With r2SCAN+U+rVV10 shifted to the HSE06 gap, we obtain for Ga$_{2}$TiF$_{6}$ (space group P$\bar{3}$m1) a computed offset of the absorption onset above the band gap of 0.14 eV, a threshold energy for direct absorption of 10 per micrometer of 3.06 eV, a direct absorption coefficient at 589 nm of 1.7 per μm and an ideal solar cell efficiency η (thickness L = 0.5 μm, direct absorption) of 23.9 %.
Calculations on Np$_{3}$ZrP$_{4}$ (space group Cmmm) with r²SCAN yield an electronic density of states at the Fermi level N(E$_{F}$) of 0.51 per eV per atom.
With r²SCAN, we obtain for Pt$_{8}$Zn (space group I4/mmm) a number of electrons in occupied 5d states per Pt atom of 9.0, a centre of gravity of the occupied Pt 5d states with respect to the Fermi energy of -3.37 eV, a number of electrons in occupied 3d states per Zn atom of 10 and a centre of gravity of the occupied Zn 3d states with respect to the Fermi energy of -7.16 eV.
With r2SCAN+rVV10, we obtain for monoclinic RbK2PuBr6 (space group P2_1/c) an n-type DOS effective mass of 24 m_e, an effective density of states for electrons at T = 300 K of 2.9e+21 per cm³, an energy difference from the first conduction band to the next with the same spin of 0.00 eV, a separation between the spin-up and spin-down conduction band minima of 1.66 eV, a hole density-of-states effective mass of 22 m_e and a valence-band effective DOS at 300 K of 2.6e+21 per cm³.
Calculations on K$_{2}$U$_{2}$TiSe$_{6}$ (space group C2/m) with r2SCAN+rVV10 yield a formation energy of -1.53 eV/atom.
With r2SCAN+rVV10, we obtain for HgCdF$_{2}$ (space group R$\bar{3}$m) a density of states at the Fermi energy including spin-orbit interaction of 0.09 per eV per atom.
With r2SCAN+rVV10, we obtain for MnSb$_{4}$SeS$_{6}$ (space group C2/m) an in-plane electron effective mass of 0.17 m_e, an n-type DOS effective mass of 0.25 m_e, an effective density of states for electrons at T = 300 K of 3.1e+18 per cm³, an energy difference from the first conduction band to the next with the same spin of 0.24 eV, an effective mass (holes) of 0.77 m_e and an intralayer hole effective mass of 0.68 m_e.
With r²SCAN, we obtain for Ba$_{6}$InGe$_{2}$ (space group Immm) an avg. Bader charge (Ba) of 0.97 e, an avg. Bader charge (In) of -1.89 e and an avg. Bader charge (Ge) of -1.76 e.